Calculations on Al substituting for Ge (next to 3 Ir and 6 Mg) in MgIrGe in P-62m (1 in 9) with HSE06 (remark: doubtful: it includes the strain energy of another functional's geometry) yield a substitutional energy of 0.1 eV.

Calculations on Mn substituting for Si in Pt3Si in C2/m (1 in 8) with PBEsol yield a substitutional energy of 1.6 eV.

Calculations on Ir on the Ta site in D022 tantalum trialuminide in I4/mmm (sublattice concentration 1/9) with LDA (remark: doubtful: it includes the strain energy of another functional's geometry) yield a substitutional energy of 0.1 eV.

Calculations on S on the N site (site 3 of 4) in HfTi$_{5}$N$_{6}$ in P4/mmm (sublattice concentration 1/24) with r2SCAN yield a substitutional energy of 2.6 eV.

Calculations on Sb on the Ti site in TiSnS$_{2}$Se$_{2}$ in Imm2 (sublattice concentration 1/6) with MACE-MPA-0 (machine-learned potential) yield a substitutional energy of 3.1 eV.

With optB88-vdW, we obtain for Ge substituting for Al in CoAl2S4 in I41/amd (1 in 8) (remark: not the ground state; doubtful: it includes the strain energy of another functional's geometry) a substitutional energy of 2.5 eV.

Calculations on Bi on the Ni site in HNiOF in R3m (sublattice concentration 1/7) with r2SCAN yield a substitutional energy of 2.4 eV.

Calculations on Pb on the vanadium site (site 1 of 2) in V$_{2}$CrGaO$_{6}$ in R3 (sublattice concentration 1/8) with PBEsol yield a substitutional energy of 4.5 eV.

Calculations on Fe on the Ni site in TaNi$_{4}$Cu in F$\bar{4}$3m (sublattice concentration 1/16) with HSE06 (remark: doubtful: it includes the strain energy of another functional's geometry) yield a substitutional energy of -0.4 eV.

With SevenNet-l3i5 (machine-learned potential), we obtain for Sn on the Bi site in YBiO$_{3}$ in C2/c (sublattice concentration 1/8) a substitutional energy of 0.3 eV.

With PBEsol, we obtain for Al on the N site in CN in Pnnm (sublattice concentration 1/16) a substitutional energy of 4.4 eV.

With OFR2, we obtain for Pb substituting for In in In3Te4 in P-43m (1 in 12) a substitutional energy of -0.1 eV.